Q: What does r2SCAN give for BiSbO₂Se₂ [Cmmm, no. 65] (remark: doubtful: it includes the strain energy of another functional's geometry)?
A: The enthalpy of formation is -0.48 eV/atom.

Q: What does r2SCAN give for In₂GaAs₃ [P3m1, no. 156] (remark: doubtful: it includes the strain energy of another functional's geometry)?
A: The enthalpy of formation is -0.38 eV/atom.

Task: estimate the PBEsol result for CrZrCN [Cm, no. 8].
Answer: enthalpy of formation -0.79 eV/atom

Q: What does PBE give for Nb3IrNi2 [Pmma]?
A: The enthalpy of formation is -0.27 eV/atom.

Q: What does r²SCAN+D3(BJ)-ATM give for Ta2Re2S5Te3 [Cm] (remark: doubtful: it includes the strain energy of another functional's geometry)?
A: The enthalpy of formation is -0.70 eV/atom.

Task: estimate the MACE-MPA-0+D3(BJ) (machine-learned potential) result for ScSi₂TaO₈ [I4̄m2, no. 119].
Answer: enthalpy of formation -3.16 eV/atom

Q: What does optB86b-vdW give for RuBC [P6₃mc, no. 186] (remark: doubtful: it includes the strain energy of another functional's geometry)?
A: The enthalpy of formation is 0.24 eV/atom.

Q: What does r2SCAN give for Hf₂ZrGeO₈ [P2/m, no. 10] (remark: doubtful: it includes the strain energy of another functional's geometry)?
A: The enthalpy of formation is -3.30 eV/atom.

Q: What does PBEsol give for Ge₅C₃ [P3m1, no. 156]?
A: The enthalpy of formation is 0.48 eV/atom.

Q: What does LDA give for WZr₃SeTe₇ [Pm, no. 6] (remark: doubtful: it includes the strain energy of another functional's geometry)?
A: The enthalpy of formation is -0.62 eV/atom.

Task: estimate the LAK result for HfZrTiN₃ [P3m1, no. 156] (remark: doubtful: it includes the strain energy of another functional's geometry).
Answer: enthalpy of formation -1.80 eV/atom

Task: estimate the LDA result for SiSb₂ [Pa3̄, no. 205].
Answer: enthalpy of formation 0.19 eV/atom

Q: What does LDA give for In4AlGa3N7P [Pm] (remark: doubtful: it includes the strain energy of another functional's geometry)?
A: The enthalpy of formation is -0.48 eV/atom.

Task: estimate the PBE result for ZnInGaO₄ [Imma, no. 74].
Answer: enthalpy of formation -1.61 eV/atom

Q: What does PBE give for In₃O₄Br [P4/mmm, no. 123]?
A: The enthalpy of formation is -1.18 eV/atom.

Task: estimate the PET-OMat-S (machine-learned potential) result for CuGa₄ [Im3̄m, no. 229].
Answer: enthalpy of formation 0.07 eV/atom